## Fe₄Ni₅Al₁₀ (space group I4/m), (211) facet, without spin polarization
DFT (PBEsol) results
surface energy: 2.26 J/m2

## Sc₅SeS₅ (space group C2/m)
r2SCAN+rVV10 results
density: 3.61 g/cm³
energy above competing phases: 43 meV/atom
cohesive energy: 5.70 eV/atom
states at Fermi level: 0.36 per eV per atom

## Te₂Se (space group P6₃mc), (0001) facet
r2SCAN+rVV10 results
surface energy: 0.19 J/m2

## Tl₂HoInS₄ (space group R3̄m)
r2SCAN+rVV10 results
remark: 4f moments left out
magnetic moment: 0.00 μB/atom

## NbF₄ (space group I4/mmm)
r2SCAN+rVV10 results
shear modulus: 39 GPa
Young's modulus: 95 GPa

## Zr₃₆O₃₇ (space group Amm2), (031) facet
DFT (r2SCAN) results
surface energy: 1.73 J/m2

## VTe₃ (space group Cmcm), (010) facet
r2SCAN+rVV10 results
work function: 5.00 eV

## NaNbO₃ (space group R3c)
DFT (r2SCAN) results
density: 4.55 g/cm³
energy above competing phases: -51 meV/atom
cohesive energy: 5.95 eV/atom
experiment: NaNbO3 (lueshite, Pbcm): density = 4.44 g/cm³

## ZnGe₂P₂ (space group I4₁/amd)
r2SCAN+rVV10 results
magnetic moment: 0.00 μB/atom

## MgNiAl₆V₆O₂₄(AsO₄)₂ (space group R3)
r2SCAN+rVV10 results
volume: 11.7 Å³/atom

## K₂Cu₂HfTe₄ (space group C222)
DFT (r2SCAN) results
volume: 30.6 Å³/atom

## AlVO₄ (space group P1̄)
DFT (r2SCAN) results
mean surface energy of the equilibrium shape: 0.71 J/m²
share of the equilibrium shape on its main form of face: 31 %
flatness of the equilibrium shape: 1.38
elongation of the equilibrium shape: 1.09
sphericity of the equilibrium shape: 0.85
formation energy of a 5 nm particle: -2.784 eV per atom

## PbVBO₅ (space group P3₁21)
r2SCAN+rVV10 results
calculated band gap: 2.83 eV

## Li₁₀Sr₅Ge₄SiO₂₀ (space group I4̄), metal: Li
DFT (r2SCAN) results
reduction limit against Li: 1.07 V
capacity for Li of the first step of reduction: 374 mAh/g
oxidation limit against Li: 3.40 V
capacity for Li of the first step of oxidation: 47 mAh/g

## Pt₂Cu (space group C2/m), (100) facet
r2SCAN+rVV10 results
work function: 5.49 eV

## Na26Li2Mg24RhBi25 (space group P4), (001) surface
DFT (r2SCAN) results
remark: on the first side of (001), next to Rh
barrier to splitting adsorbed CH4 in r2SCAN: 0.73 eV
barrier to splitting gaseous CH4 in r2SCAN: 0.61 eV
transition-state energy for splitting CH4 in r2SCAN: 0.61 eV